compound & symmetry & method & B0 [GPa] & experimental value \\
\hline
spinel nickel orthogermanate & - & r2SCAN+U & 208 & bulk modulus 203 GPa \\
KGeH₂ & P1 & DFT (r2SCAN) & 14 & - \\
dirubidium telluride & P6₃/mmc & DFT (r2SCAN) & 14 & - \\
MgV2O5 & Cmcm & r2SCAN+U & 111 & - \\